Crystal	Space group	Functional	Remark	Result
monoclinic C₂H₆Cd	P2₁/c, monoclinic	rVV10	doubtful	hole eff. mass (directional harmonic avg.) 1.740 m₀
orthorhombic BBrH₅N	Cmc2₁, orthorhombic	PET-OMAD-S+D3(BJ) (machine-learned potential)	-	V/N 10 Å³ per atom
trigonal S₂Se₄Ta₂W	P3m1, trigonal	LDA	doubtful: it includes the strain energy of another functional's geometry	ΔE_f -0.8 eV/atom
B7As3Sb4	R3	PBEsol	-	V/N 16 Å³ per atom